Calculated properties

the study of adsorption in HSE06+D4 (starting from r2SCAN+rVV10's structures) predicts that the (001) face of ZrGeTe3 in Pnma has a CO adsorption energy (HSE06+D4) of -0.22 eV.
r2SCAN+rVV10 gives Lu2GeTe in R-3m a ρ of 8.95 g/cc, a ΔE vs. competing phases of -42 meV per atom, a cohesive energy of 5.21 eV/atom and a total density of states (TDOS) at EF of 0.11 per eV per atom.
r2SCAN gives an O_i center in V4C3 in Cmmm an interstitial oxygen binding energy of 3.43 eV, an effective volume of one added oxygen atom of 3.7 Å3 and a M_tot(host cell + one O atom) − M_tot(host cell) of 0.00 μ_B.
LDA gives the (105) face of Pt5Be4Cd in P4/mmm a surface formation energy of 2.06 J m-2.
r2SCAN predicts that the (110) surface of Cu2ScO4 in C2/c (remark: may be polar) has a surface formation energy of 1.45 J m-2.
r2SCAN+rVV10 predicts that the (0001) surface of TlDyS2 in R-3m has a surface formation energy of 0.33 J m-2.
r2SCAN predicts that GaAl3P4 in P-43m has an E_f of -0.69 eV/atom.
r2SCAN+rVV10 gives the (110) face of Gd3SnO in Pm-3m a surface formation energy of 1.20 J m-2.